Simulation summary

PtRhSeBr5 (space group P-1, no. 2) | r²SCAN+rVV10, averaged at 300 K | mean hole effective mass mh*: 1.99 m0
LiSr2SbO (space group P4/mmm, no. 123) | r²SCAN, averaged at 300 K | mean hole effective mass mh*: 0.16 m0